t-Hf0.5Zr0.5O2:Sc (P42/nmc) with 18.8% Sc on the cation sublattice and 4.69% charge-compensating V_O on the O sublattice, fully relaxed Hf13Zr13Sc6O61 supercell, one special quasi-random structure by r²SCAN+rVV10 (remark: this method missed its lab check; the polar phase is strongly distorted; a more distorted form of the stress-free polar phase is lower; the tetragonal cell is distorted, and is tetragonal only on average; nearer to cubic than to tetragonal) -> energy above the polar orthorhombic phase (Pca2_1) -33.6 meV per formula unit
a-InGaZnO4 (cooling rate 3 K/ps), Zn atom (bonded to 4 O; to 5 O without the defect; 3.33 Å from the defect) at an O vacancy holding two H (charge +2; as one H on metal and a hydroxyl; the missing O was bonded to 1 In, 1 Ga and 2 Zn; nearest metals Ga at 1.9 Å, Zn at 2.1 Å, Zn at 2.5 Å, In at 2.6 Å and Ga at 3.5 Å) by HSE06 on r²SCAN geometries (remark: such values missed their lab check; a learned potential made the glass; includes a lasting rearrangement of the glass) -> ⁶⁷Zn quadrupole coupling C_Q (eQV_zz/h) 25.6 MHz
SiO2 on GaN(1-100), Ga atom (bonded to 4 N at 1.94 to 1.98 Å; 1.6 Å into the GaN from the interface) in a stack by r²SCAN ΔSCF on HSE06 geometries (remark: atoms' shifts narrowly missed their lab check; one small model of the interface) -> Ga 2p binding energy shift relative to the average inside the GaN layer 0.42 eV
dissociative electron attachment to gas-phase PtO(OH)2 yielding O⁻ and Pt(OH)2 by B2GP-PLYP-D3(BJ)//ωB97X-D3(BJ) (remark: not checked against measurements; a ground state's spin is unsure) -> thermochemical onset at 0 K 2.08 eV
zinc-blende GaAs (F-43m), O on As's site next to interstitial H, charge +2 by r²SCAN (remark: such values missed their lab check, which had only other elements; one k-point can split like atoms by about 0.3 eV) -> mean initial-state Ga 2p binding energy shift of 2 atoms at 2.2 Å from the defect centre, relative to the pristine crystal 0.91 eV, initial-state shift in Ga 2p core-electron binding energy (ΔCEBE) from its perfect-crystal value, for a single atom 3.0 Å from the defect center 1.07 eV, initial-state shift in Ga 2p core-electron binding energy (ΔCEBE) from its perfect-crystal value, for a single atom 3.8 Å from the defect center 1.09 eV, initial-state shift in Ga 2p core-electron binding energy (ΔCEBE) from its perfect-crystal value, for a single atom 3.9 Å from the defect center 0.31 eV, mean initial-state Ga 2p binding energy shift of 2 atoms at 4.0 Å from the defect centre, relative to the pristine crystal 0.44 eV
splitting of chemisorbed SiHI into adsorbed SiI and a hydrogen adatom on Si-terminated Mo5Si3(110) by harmonic transition-state theory on r²SCAN+rVV10//rev-vdW-DF2 (remark: the same calculation in rev-vdW-DF2 missed its lab check on barriers) -> log10 kf(200 °C) in s⁻¹ 8.3, log10 kf(300 °C) in s⁻¹ 9.1, log10 kf(400 °C) in s⁻¹ 9.6, log10 of the reverse rate constant in s⁻¹ at 300 °C, per site at unit coverages 6.4
gaseous TeMe(NCO)⁺, doublet, cation of: (isocyanato)(methyl)tellurium by ωB97X-D3(BJ) -> Te–C interatomic distance (central atom to ligand) 2.090 Å, Te–N distance 1.932 Å, C–Te–N interatomic angle 94 deg
amorphous Si3N4 with 4.3 NH2 and 4.3 NH per nm², reaction butanal → C4H8O* (in which the surface's Si-N bond parts), 1.16 nm² cell, gas at 10 Pa by transition-state theory on optB88-vdW//r²SCAN+rVV10 (remark: r2SCAN+rVV10 missed its lab check on sticking probabilities; its edge-sharing tetrahedra may be unusually reactive; one patch of a glass that a learned potential made; the product can fall back, so it assumes a further step that takes 1 s; the slab has a lower form) -> log10 of net reaction events per site per second at 150 °C, disregarding competing reactions -3.9, log10 of net reaction events per site per second at 250 °C, disregarding competing reactions -3.5, log10 of net reaction events per site per second at 350 °C, disregarding competing reactions -3.5, log10 of net reaction events per site per second at 450 °C, disregarding competing reactions -4.8
C2H2 adsorbed on bare Ge(100), with buckled dimers (p(2×2)), coverage 0.78 per nm², intact by r²SCAN+rVV10 -> vacuum level shift upon adsorption -0.24 eV
rhombohedral YOF (R-3m), Zr on Y's site, with the pure elements as reservoirs by rev-vdW-DF2 with HSE06 band edges (remark: not checked against measurements) -> formation energy with the Fermi level at midgap 0.72 eV, energetically most favorable charge state, Fermi level halfway between VBM and CBM 1 e
bare Mo(110), trimethylgallium adsorbed on a full inhibitor layer of aniline (bound by aniline → C6H6N* + ½ H2; 2.6 per nm²), less one molecule per cell,, 1.54 nm² cell by optB88-vdW//r²SCAN+rVV10 (remark: not checked against measurements) -> E_ads of the molecule (negative = bound) -1.65 eV
Si(NH2)2F-NHSiH3 + H3O⁺ acid hydrolysis reaction in water (Si–N cleavage, silicon nitride cluster model), 1 further explicit water, etchant at 1 mol/L, associative path by LC-ωPBE-D3(BJ)/SMD//B3LYP-D4 (remark: this method missed its lab check; with so few waters the separated reactants lie too high, so the etchant seems too reactive) -> G_rel of the 3rd intermediate (adduct, T = 25 °C, zero at isolated reactants) -121.7 kJ/mol, Gibbs free energy of the fourth transition state (Si-N bond cleavage) relative to the separated reactants at 25 °C -97.8 kJ/mol, ΔG of the product complex vs. separated reactants (25 °C) -127.5 kJ/mol
gaseous Ti(OtBu)2, name: bis(tert-butoxo)titanium by binary-encounter-Bethe (BEB) theory on Hartree-Fock orbitals with an ωB97M-V threshold (remark: not checked against measurements; Hartree-Fock's electronic state may differ from DFT's) -> electron-impact total ionization cross section (TICS) at 50 eV 25.3 Å², electron-impact total ionization cross section (TICS) at 70 eV 27.3 Å², electron-impact total ionization cross section (TICS) at 100 eV 27.0 Å², electron-impact total ionization cross section (TICS) at 200 eV 21.9 Å², electron-impact total ionization cross section (TICS) at 500 eV 13.1 Å², electron-impact total ionization cross section (TICS) at 1000 eV 7.97 Å²
amorphous In2O3, O atom (bonded to 3 In; 3.13 Å from the defect) at an O vacancy holding one H (charge +1; as H on metal; the missing O was bonded to 4 In; nearest metals In at 1.8 Å, In at 2.6 Å, In at 2.6 Å, In at 3.6 Å and In at 3.6 Å) by r²SCAN (remark: such values missed their lab check; a learned potential made the glass; includes a lasting rearrangement of the glass) -> C_Q(¹⁷O) 4.62 MHz, electric-field-gradient (EFG) asymmetry η 0.55
first transition state in the aqueous cleavage of the Si-N bond of Si(OH)-NH at a corner of the cage Si4(NH)6, whose other corners bear H (a cluster model of silicon nitride) by F⁻, 3 further explicit waters, etchant at 1 mol/L, associative path; at this point: Si-F forms by B3LYP-D4/C-PCM -> Si(central)–N(leaving) bond length 1.794 Å, imag. freq. (abs. value) 155 cm-1, forming Si–F bond distance 2.242 Å, bond angle between the attacking and departing groups 176 deg
amorphous Al2O3 with 7.2 OH/nm², reaction OH* + OctPO3H2 → C8H18O3P* + H2O (OctPO3H2 = octylphosphonic acid), supercell area 2.22 nm², p_gas = 10 Pa by transition-state theory on optB88-vdW//r²SCAN+rVV10 (remark: r2SCAN+rVV10 missed its lab check on sticking probabilities; no saddle was found; one patch of a glass that a learned potential made; the path is probably at a poor site; the slab has a lower form; with estimated vibrations) -> log10 of the reaction probability at 250 °C 0.0
reaction [TiCl(H2O)5]³⁺ + Cl⁻ ⇌ [TiCl2(H2O)4]²⁺ + H2O in aqueous solution by PBE0-D3(BJ)/SMD//B3LYP-D4 with no outer waters (remark: the same calculation in ωB97M-V/SMD missed its lab check; the method's mean absolute error on like measurements is 8.8 log units) -> log stability constant (log₁₀ K) at 25 °C 18.5
In-Ga-O in the amorphous phase (In:Ga at. ratio 2:1), O atom (neighbours Ga at 1.87 Å (which has 5 O), Ga at 1.99 Å (5 O), In at 2.08 Å (6 O); 2.54 Å from the defect) at interstitial H (charge -1; as H on metal; nearest metals In at 1.9 Å, In at 1.9 Å, Ga at 2.5 Å, Ga at 2.6 Å and In at 3.2 Å) by LAK on r²SCAN geometries (remark: such values missed their lab check; a learned potential made the glass; usually not the lowest form at this charge; includes a lasting rearrangement of the glass) -> C_Q(¹⁷O) 4.77 MHz, electric-field-gradient (EFG) asymmetry η 0.53
hydroxylated monoclinic ZrO2(-111) with 4.5 bridging OH nm⁻², reaction O-H* + MoCl5 → O-MoCl4* + HCl at a full inhibitor layer of trimethoxy(propyl)silane (bound by Si(nPr)(OMe)3 + H* → SiC5H13O2* + CH4O; 2.3 per nm²), supercell area 1.33 nm², p_gas = 10 Pa by transition-state theory on r²SCAN+rVV10 (remark: not checked against measurements; a higher saddle may lie on the way; from a constrained structure, not a true saddle; with estimated vibrations) -> base-10 logarithm of the Arrhenius A factor for reaction from the adsorbed precursor state in s⁻¹ at 400 °C 12.4, log10 of the surface reaction rate constant relative to the adsorbed state, k in s⁻¹, T = 400 °C -8.6
aqueous conversion of [WO2(H3SiO4)(OH)(H2O)2] (distorted octahedral, singlet, ligand bound by 1 O, protonated at O ×3) to [WO(H3SiO4)(OH)3(H2O)] (octahedral, singlet, ligand bound by 1 O, protonated at O ×3), balanced by liquid water; ligand, in any protonation state: silicate by PBE0-D3(BJ)/SMD//B3LYP-D4 with no outer waters (remark: not checked against measurements) -> standard ΔG at 25 °C 12.8 kJ/mol
c-silicon, Mn interstitial, charge 0, spin 3/2, about C3v symmetry, nucleus: Si with 4 Si at 2.34 to 2.42 Å and 1 Mn at 2.43 Å, 2.43 Å from the atom with the most spin, mean of 3 alike by PBEsol on HSE06 geometries -> net spin within the atom's Voronoi cell 0.070 electrons
oxidation of the Si–Si bond in the silicon cluster model SiH2(OH)–SiH(SiH3)2 by aqueous peracetic acid, 1 M etchant, +3 explicit H2O, multi-step oxidation by ωB97M-V/SMD//B3LYP-D4 (remark: this method missed its lab check) -> ΔGRC relative to isolated reactants (T = 25 °C) 23.2 kJ/mol, G(first intermediate, adduct) − G(separated reactants) at 25 °C 68.5 kJ/mol, G_rel of intermediate 2 (adduct, 25 °C, reference: reactants at infinite separation) 30.8 kJ/mol, Gibbs energy of the third transition state relative to the separated reactants (Si-O forms, Si-Si breaks, O-O breaks and 2 H transfers, 25 °C) 80.7 kJ/mol, ΔG of the product complex vs. separated reactants (25 °C) -497.2 kJ/mol
dissociative ionization of gaseous MoBr2(CO)2 into MoBr(CO)2 + Br⁺ + 2 e⁻ by electron impact by CCSD(T)//ωB97X-D3(BJ) (remark: not checked against measurements; a ground state's spin is unsure) -> thermochemical onset at 0 K 15.09 eV
gaseous AlMe2(OMe) by PBE0-D3(BJ) -> Al-C bond distance, center to ligand 1.944 Å, Al-O bond distance, center to ligand 1.696 Å, IAO atomic charge at the Al center 1.27 e, q_Bader(Al), central atom 2.36 e